compound, case, method, remark, molybdenum 3d5/2 electron binding energy below the Fermi level after calibration against a single experimental peak [eV], Mo 3d5/2 CLS relative to the substrate component [eV]
"O-covered Mo(110) (0.50 ML, threefold sites, 2×1)", "surface Mo atom (bonded to 2 O and 10 Mo, and to N of the adsorbate; 1.0 Å below the adsorbate-free surface's top heavy atom) beside intact adsorbed pyridine, at a coverage of 0.89/nm²", PBEsol ΔSCF on r²SCAN+rVV10 geometries, "its lab check passed, but had no case like this", 228.36, 0.47